DFT results

1. clean (001) face of ZrO2 in the monoclinic phase, etch step *Zr + *OH + HCl(g) → *Zr-Cl + H2O(g) (HCl turning OH into H2O; once the site has reacted with 1 HCl), in-plane cell area of 1.07 nm²: transition-state theory on r²SCAN+rVV10 (remark: not checked against measurements; a lower path may exist; the reference surface relaxed to a lower form; the surface is metastable, as it has a lower form) log10 of the rate of crossing the barrier in s⁻¹ (from the gas at 1 Torr, per free site, 250 °C) 4.7, log10 of the rate of crossing the barrier in s⁻¹ (from the gas at 1 Torr, per free site, 600 °C) 3.9, log10 of the rate constant of crossing the barrier in s⁻¹ (from the adsorbed state, 25 °C) 6.0, log10 of the rate constant of crossing the barrier in s⁻¹ (from the adsorbed state, 250 °C) 8.5, log10 of the rate constant of crossing the barrier in s⁻¹ (from the adsorbed state, 600 °C) 9.8
2. cyclo[C(CHCH2)CHCHCHCH] adsorbed on Al-terminated Ni2Al3(10-11): RPBE//rev-vdW-DF2 (remark: the same calculation in rev-vdW-DF2 missed its lab check) formation energy (against CH4(g) and H2(g)) 7.76 eV
3. Hf/N-terminated HfN(100) with adsorbed HfF3: detailed balance with unit sticking on RPBE//rev-vdW-DF2 (remark: the same calculation in rev-vdW-DF2 missed its lab check on binding energies) log10 of the desorption rate constant in s⁻¹ (200 °C) -9.1, log10 of the desorption rate constant in s⁻¹ (300 °C) -4.5, log10 of the desorption rate constant in s⁻¹ (400 °C) -1.2
4. planar-constrained hexagonal h-Al0.75Sc0.25N with 2.08% of the cations replaced by Mg and 2.08% by Zr, zero external stress, random alloy modelled by one Al34Sc12ZrMgN48 SQS: r²SCAN+rVV10 (remark: not checked against measurements) lattice constant a 3.407 Å, lattice constant c 4.277 Å
5. gas-phase addition Ta((CH3)3CN)(N(CH3)2)3 + HCl → Ta((CH3)3CNH)(N(CH3)2)3Cl: PBE0-D3(BJ)//ωB97X-D3(BJ) (remark: not checked against measurements) reaction enthalpy at 298 K -146.3 kJ/mol
6. beta-Ga2O3 (C2/m), Li on Ga's site next to S on O's site, in its lowest form at each charge: DD-r²SCAN (remark: its two charges lie on unlike sites or axes; not checked against measurements) transition level above valence band (+2/0) 3.09 eV, pressure coefficient of the transition level's height above the valence band (+2/0) -15 meV/GPa, pressure coefficient of the transition level's depth below the conduction band (+2/0) 60 meV/GPa
7. polar orthorhombic (Pca21) Hf0.5Zr0.5O2 with La on 9.38% of the cation sites and V on 9.38% of the cation sites, zero external stress, random alloy modelled by one Hf13Zr13La3V3O64 SQS: r²SCAN+rVV10 (remark: the polar phase is strongly distorted) effective coordination number of V 4.4, mean bond length of V 1.804 Å, effective coordination number of O 2.9, mean bond length of O 2.078 Å
8. an SnS-type monolayer of SnSiSeTe (Si and Te above, Sn and Se below), relaxed from a polar start: r2SCAN (remark: not checked against measurements; another form is lower than the polar one) valence band maximum relative to the vacuum above -4.514 eV, conduction band minimum relative to the vacuum above -3.835 eV
9. monoclinic HfO2 (P21/c), Sc on Hf's site next to Ta on Hf's site, charge +1, spin 1/2, about C1 symmetry, nucleus: Ta with 7 O at 1.94 to 2.23 Å, part of the defect, 5.35 Å from the atom with the most spin: HSE06 (remark: transition-metal guests' couplings missed their lab check; the PAW potential made test molecules' isotropic parts too large; the isotropic part lacks core polarization; in a test radical the isotropic part was over 25% off the all-electron value) principal ¹⁸¹Ta hyperfine value (smallest in size) -0.07 MHz, principal ¹⁸¹Ta hyperfine value (middle in size) -0.20 MHz, principal ¹⁸¹Ta hyperfine value (largest in size) -0.22 MHz
10. iridium monosilicide (Pnma, #62), substrate-free layer, 1.26 nm thick, parallel to the (001) plane, atomic layers: 16, termination: Si on Ir (both faces), unrelaxed first interlayer spacing: 0.89 Å, temperature: 300 K, current direction: [010]: RPBE on rescaled r²SCAN geometries (remark: not checked against measurements) ballistic conductance per width 10.9 G₀/nm, ballistic conductance per cross-sectional area 0.666 ×10¹⁵ S/m², ratio to the bulk's ballistic conductance per area 0.986, ratio to the bulk's conductivity (at the same constant relaxation time) 0.809
11. tetragonal (P42/nmc) Hf0.75Zr0.25O2 with Ga on 12.5% of the cation sites and compensating vacancies on 3.12% of the O sites, stress-free, one quasi-random Hf21Zr7Ga4O62 cell: r²SCAN+rVV10 (remark: the tetragonal cell is distorted, and is tetragonal only on average) density 8.976 g/cm³, effective polar phonon frequency 265 cm-1
12. amorphous In-Ga-Zn-O (In:Ga:Zn = 1:1:2), O atom (bonded to 1 In and 3 Zn at 1.96 to 2.28 Å), defect-free quenched configuration #7: LAK on r²SCAN geometries (remark: such values missed their lab check; a learned potential made the glass) quadrupole coupling C_Q of ¹⁷O 2.49 MHz